Computed values

According to r2SCAN, Li2MgThS4 (space group I-42m) has a density of 4.19 g/cm³, an energy above competing phases of 132 meV/atom and a cohesive energy of 4.55 eV/atom.